At the revPBE0 level, BaLaS2F (space group P4/nmm, no. 129) (+0.5% biaxial strain in the (100) plane) (remark: without LO-TO splitting) shows a top zone-centre optical mode of 371 cm^-1.